DFT results

When the activated complex for fluorine diffusion into the aluminum-terminated (100) face of RuAl (adsorbed fluorine at 9.8 atoms per nm² (7 per cell), only the most loosely bound atom going subsurface, between its most favorable sites on the surface and at most 2.15 Å below it) is calculated with rev-vdW-DF2 (remark: rough, as the saddle is mainly a motion of other atoms; the saddle leads to a state with another adatom moved), the frozen-host vibration frequency of the fluorine atom for the softer of its two modes transverse to the path is 222 cm-1 and the higher frequency of the two F modes orthogonal to the reaction coordinate in a rigid host is 528 cm-1.
When the transition-state structure for F diffusing into CoAl(110) (Al/Co termination) (the weakest-bound atom of a 4.4 F atoms/nm² adlayer (3 per cell), others kept on the surface, between its most stable site within 2.15 Å below the surface and that 2.15–4.3 Å deep) is calculated with rev-vdW-DF2 (remark: the saddle leads to a state with a displaced host atom), the frozen-host vibration frequency of the fluorine atom for the softer of its two modes transverse to the path is 246 cm-1 and the higher frequency of the two F modes orthogonal to the reaction coordinate in a rigid host is 603 cm-1.
We ran rev-vdW-DF2 on subsurface interstitial F under the Ni-terminated δ-Ni2Si(100) surface (axes b < a < c, the most weakly bound atom of an adsorbed layer of 9.6 F atoms/nm² (5 per cell), with the others left on the surface, most stable site up to 2.15 Å deep) (remark: the layer reconstructs the surface, and other reconstructions may be lower; a whole plane shifted sideways, so it may depend on the slab's size) and found that its lowest of the three vibrational frequencies of F (host atoms fixed) is 136 cm-1, its F vib. freq. (fixed host, 2nd highest of 3 modes) is 182 cm-1 and its highest of the three F normal-mode frequencies in a rigid host is 345 cm-1.
We ran rev-vdW-DF2 on the transition state for diffusion of F into the Co/Si-terminated CoSi(100) surface (the most weakly bound atom of an adsorbed layer of 5.1 F atoms/nm² (4 per cell), with the others left on the surface, between its most stable site up to 2.15 Å deep and that 2.15 to 4.3 Å deep) (remark: the saddle leads to a state with a displaced host atom) and found that its frozen-host vibration frequency of the fluorine atom for the softer of its two modes transverse to the path is 279 cm-1 and its higher frequency of the two F modes orthogonal to the reaction coordinate in a rigid host is 360 cm-1.